Calculated properties

With r2SCAN, we obtain for Ti₃C (Cm) a formation energy from the elements of -0.5 eV per atom.